First-principles data

Crystal	System	Theory	Remark	Result
interfacial B in the Rh(111)/Si3N4(0001) coincidence interface (beta polymorph of Si3N4)	one solute atom per 1.56 nm², matched at 25:3 surface cells, rotated by 30°, Si3N4 strained by 2% and 2%	r2SCAN	not checked against measurements; an idealized interface, with no sites tried inside the Si3N4	lowest segregation energy, referenced to an interstitial site in bulk Rh (negative values favour segregation) -0.88 eV
C at the Σ11 (113)[1-10] symmetric tilt grain boundary in fcc Rh	most stable interstitial site, one solute atom per 0.84 nm²	r2SCAN	this method missed its lab check	solute binding energy relative to an interstitial site in bulk Rh, negative if bound -0.30 eV
N at the Rh(111)/TiN(111) coincidence interface with Ti-terminated TiN	one solute atom per 1.00 nm², matched at 16:13 surface cells, rotated by 13.9°, TiN strained by -0.4% and -0.4%	PBEsol	not checked against measurements; an idealized interface, with no sites tried inside the TiN	lowest segregation energy, referenced to an interstitial site in bulk Rh (negative values favour segregation) -2.03 eV
N at the coincidence interface of Rh(111) with N-terminated wurtzite AlN(000-1)	most stable interstitial site, one solute atom per 0.75 nm², matched at 4:3 surface cells, rotated by 30°, AlN strained by -0.1% and -0.1%	r2SCAN	not checked against measurements; an idealized interface, with no sites tried inside the AlN	solute binding energy relative to an interstitial site in bulk Rh, negative if bound -0.39 eV